Computed values

compound	symmetry	system	method	remark	result
gas-phase reaction RuF4 → RuF3 + F	-	-	ωB97M-V//PBE0-D3(BJ)	not checked against measurements	bond dissociation energy at 298 K (as an enthalpy) 323.5 kJ/mol; ΔG (298 K, 1 bar) 282 kJ/mol; ΔG (500 K, 1 bar) 252 kJ/mol; ΔG (700 K, 1 bar) 223 kJ/mol
COOH adsorbed on Mo(110) precovered with 10.7 F per nm²	-	1.12 nm² cell	RPBE//rev-vdW-DF2	the same calculation in rev-vdW-DF2 missed its lab check on clean surfaces; the layer rearranges into a higher form than its reference, and a lower one may exist; the layer has a lower arrangement that the search missed	formation energy taking H2O(g), CH4(g) and H2(g) as reference states 1.51 eV; adsorption energy relative to that on the clean surface (positive = destabilized) -0.03 eV
a-In–Ga–Zn–O with cation ratio In:Ga:Zn = 3:1:2	-	In atom (bonded to 5 O and 1 H; to 6 O without the defect; 2.10 Å from the defect) at an O vacancy holding two H (charge 0; as two H on metals; the missing O was bonded to 2 In and 1 Ga; nearest metals In at 1.8 Å, Ga at 2.1 Å, In at 2.4 Å, Ga at 3.1 Å and Zn at 3.4 Å)	LAK on r2SCAN geometries	such values missed their lab check, which had only other elements; a learned potential made the glass; includes a lasting rearrangement of the glass	C_Q (e²qQ/h) of ¹¹⁵In -185 MHz
gas-phase reaction TeH(OtBu) → Te + tBuOH	-	-	transition-state theory on ωB97M-V//PBE0-D3(BJ)	not checked against measurements; the products need a change of spin	log10 k∞ (s⁻¹) at 200 °C -5.2; log10 k∞ (s⁻¹) at 300 °C -2.0; log10 k∞ (s⁻¹) at 400 °C 0.3
gaseous PdMe	-	name: methylpalladium	ωB97M-V//ωB97X-D3(BJ)	-	Pd 4d contribution to the orbital occupied by the extra electron at the optimized anion geometry 37 %; Pd 5s contribution to the orbital occupied by the extra electron at the optimized anion geometry 29 %; C 2p contribution to the orbital occupied by the extra electron at the optimized anion geometry 23 %; residual weight of the relaxed anion's extra-electron orbital after projecting out the occupied free-atom shells 10 %; root-mean-square radius of the excess electron's orbital at the optimized anion geometry 1.9 angstrom
HfZrO4	Pc	C on O's site next to a vacancy of O, polar orthorhombic phase, Hf and Zr in alternate (001) planes, charge -1, spin 1/2, on the O site with 1 Hf and 2 Zr at a mean 2.11 Å and the O site with 2 Hf and 2 Zr at a mean 2.19 Å, about C1 symmetry, nucleus: O with 2 Zr at 2.06 to 2.20 Å and 1 Hf at 2.09 Å, 3.73 Å from the atom with the most spin	DFT-HSE06	this charge is never the stable one	integrated p spin density inside the atomic PAW sphere 0.010 electrons
Ti(N(CH3)2)3Cp adsorbed on N/Ti-terminated TiN(100)	-	-	rev-vdW-DF2	-	adsorption zero-point energy difference, adsorbed minus free state 0.02 eV; net adsorbate charge (Bader partitioning of the electron density) -0.09 e; ΔΦ (after minus before adsorption) at one adsorbate per 1.34 nm² -0.40 eV; highest-frequency harmonic mode of the adsorbate 3145 1/cm
Ba-alloyed SrTiO3 perovskite with 3 Ba on the Sr sublattice per 4 formula units	-	lowest arrangement found, (110) film at -2% biaxial strain, space group Pmm2, pseudocubic axes a ≤ b	DFT (LDA)	not checked against measurements; for one orientation of the dopants	lattice constant a 3.913 angstrom; unit-cell dimension b 3.913 angstrom; cell parameter along the c axis 3.846 angstrom; V/Z 58.85 Å^3; average inter-octahedral bond angle at the shared anions 175.3 °; largest deviation of α, β or γ from 90° 1.9 °
gas-phase dissociative electron attachment e⁻ + BCl3(SMe2) → BCl2(SMe2)⁻ (as loosely held pieces) + Cl	-	-	ωB97M-V//ωB97X-D3(BJ)	not checked against measurements	thermodynamic energy threshold E_thr at 0 K 3.72 eV
amorphous Si-O-C network in which 9% of the atoms are C and none are H (model stoichiometry Si42C10O64)	-	one Cl2 molecule, at one cell's bottleneck, in a ring of 7 Si and 7 O atoms, centred 2.24 Å from the nearest atom of the undisturbed glass, closest contact Cl to O 2.63 Å, at the transition state	r2SCAN+rVV10	the glass is a bond-switching model; for the intact gas, which may also react with the glass	highest harmonic eigenfrequency of the guest with the glass immobilised 540 1/cm; 2nd largest harmonic wavenumber of the guest species with the host immobilized 260 1/cm; harmonic vibrational frequency of the guest's 3rd highest mode with the glass atoms frozen 220 1/cm; 4th highest harmonic vibrational wavenumber of the guest in the rigid glass 190 1/cm; 5th highest harmonic vibrational wavenumber of the guest in the rigid glass 180 1/cm
polar orthorhombic (Pca21) Hf0.5Zr0.5O2 with Ce on 3.12% of the cation sites	-	stress-free, one quasi-random Zr16Hf15CeO64 cell, lowest unconstrained path found for polarization reversal in 32 formula units	r2SCAN+rVV10	not checked against measurements; its saddle is one of uniform reversal	transition-state energy for polarization switching, relative to the initial polar state 54.1 meV per formula unit
4H-SiC	-	Ga_{C} center, 4H polytype, hexagonal (h) C site, charge -1, no free-carrier scattering, 1e20 defects/cm³, averaged over directions	r2SCAN + T-matrix and Boltzmann transport	this method missed its lab check on dopants that give free carriers; the defect's scattering is probably a little low	reduction in lattice thermal conductivity at 300 K 59 %; defect contribution to the thermal resistivity at 300 K 3.4 m K/kW
amorphous Si3N4 with 4.3 NH2 and 4.3 NH per nm²	-	reaction N-H* + Hf(NMe2)4 → N-Hf(NMe2)3* + HNMe2 (Hf(NMe2)4 = tetrakis(dimethylamido)hafnium), 1.16 nm² cell	r2SCAN+rVV10	this method missed its lab check on barriers; crowded by its periodic images; its edge-sharing tetrahedra may be unusually reactive; one patch of a glass that a learned potential made; the adsorbed molecule has a nearly broken bond; the slab has a lower form	E_a from the adsorbed state 0.34 eV
InP	F-43m	in compression along [100], other stresses relaxed	DFT-r2SCAN	-	strain perpendicular to both the compression axis and [010] at 12% axial shortening 4.7 %; strain perpendicular to both the compression axis and [010] at 14% axial shortening 5.6 %; strain perpendicular to both the compression axis and [010] at 16% axial shortening 6.5 %; strain perpendicular to both the compression axis and [010] at 18% axial shortening 7.3 %; strain perpendicular to both the compression axis and [010] at 20% axial shortening 8.2 %; strain perpendicular to both the compression axis and [010] at 22% axial shortening 9.1 %
gas-phase conversion of RuOF4 to RuO(NH2NH)F3 via protonolysis by N2H4 with release of HF	-	-	ωB97X-D3(BJ)	-	first reactant's reacting Ru–F bond length 1.83 angstrom; Mayer bond order (MBO) of the reactive Ru–F bond in the first reactant 0.83; Hirshfeld charge of Ru in the first reactant 1.00 e; bond distance d(H–N) (reactant 2, reacting bond) 1.02 angstrom; H–N Mayer bond order in the second reactant (reacting bond) 0.99
HNMe2 adsorbed on fluorinated bixbyite Y2O3(111), with 3.1 bridging F per nm²	-	coverage 0.52 per nm², intact	r2SCAN+rVV10	not checked against measurements	E_ads (negative for stable adsorption) -1.26 eV
cleavage of hydrogen from surface-bound CH3O, with HCHO and H both staying adsorbed, on Al3Ti(110) terminated by aluminum	-	-	harmonic transition-state theory on optB88-vdW//rev-vdW-DF2	the same calculation in rev-vdW-DF2 missed its lab check on barriers	log10(k_1/s⁻¹), forward step, T = 200 °C -2.1; log10(k_1/s⁻¹), forward step, T = 300 °C 0.4; log10(k_1/s⁻¹), forward step, T = 400 °C 2.1; log10 of the reverse rate coefficient in s⁻¹ per surface site at 300 °C, for unit coverages of the reacting species 7.5
Ni on free-standing pristine graphene under +2% biaxial strain (tensile)	-	-	HSE06+rVV10 on r2SCAN+rVV10 geometries	not checked against measurements	through-plane migration barrier across the sheet from the landing site 7.23 eV
bare rutile TiO2(110)	-	etch step CH3Cl(g) → CH3 (on 1 O) + Cl (on 1 Ti) (CH3Cl breaking its C-Cl bond), 1.15 nm² cell	r2SCAN+rVV10	not checked against measurements; sensitive to the slab's thickness	intrinsic activation energy (relative to the adsorbed reactant) 1.70 eV; saddle-point energy relative to the separated reactants 0.99 eV; activation barrier in the reverse direction 2.36 eV; overall activation barrier (maximum energy increase from any state to a subsequent one) 1.70 eV
substitutional Sb on the Sn site in freestanding 1T-SnSe2 monolayer	-	-	rev-vdW-DF2	such values missed their lab check	(+1/0) defect level above the top of the valence band 0.10 eV; (+1/0) defect level below the bottom of the conduction band 0.61 eV; ε(+1/0) − E_vac -6.07 eV; (0/−1) defect level above the top of the valence band 0.64 eV; (0/−1) defect level below the bottom of the conduction band 0.07 eV; ε(0/-1) − E_vac -5.53 eV
180° DW on (31-40) in wurtzite-type AlP	-	an IDB* with a kink every 3½ cells, whose step moves those kinks, at +3% biaxial strain across the polar axis	r2SCAN+rVV10	not checked against measurements; small changes of the gap are unreliable	calculated electronic band gap (of a single domain, on the supercell's k-mesh) 1.98 eV; calculated electronic band gap (with the walls, on the supercell's k-mesh) 1.91 eV; valence-band offset relative to a single domain 0.07 eV; CBO relative to a single domain 0.00 eV
N(CH3)2 adlayer on the Si-terminated ZrSi2(021) surface (c < a < b)	-	0.92 nm² cell	r2SCAN+rVV10//rev-vdW-DF2	not checked against measurements; the surface itself rearranges; a forced packing, past saturation; may be far too high, as forms that rebuild the surface were set aside	average formation energy ΔE_form per adsorbed species at 7.6 adsorbates/nm², with gaseous CH4, NH3 and H2 as references 2.59 eV
clean Ru(0001) surface	-	reaction HfCp(OMe)3 → C8H13HfO3* + H* (by C-H scission; HfCp(OMe)3 = (cyclopentadienyl)trimethoxohafnium) at a full inhibitor layer of aniline (bound by aniline → C6H6N* + ½ H2; 1.9 per nm²), less one molecule per cell,, 1.57 nm² cell	r2SCAN+rVV10	not checked against measurements	ΔE‡ relative to the separated reactants -1.69 eV; E_a from the adsorbed state 0.25 eV; ΔE‡ shift of the TS level by the inhibitor (inhibited − uninhibited, best site on each) 0.79 eV; reaction energy to the adsorbed products, relative to the separated reactants -2.72 eV
CCH2CH2CHCCH2CHC(a) → CCH2CH2CCCH2CHC(a) + H(a) on the Ir(211) facet	-	-	rev-vdW-DF2	this method missed its lab check	energy barrier for the surface reaction from the adsorbed initial state 0.95 eV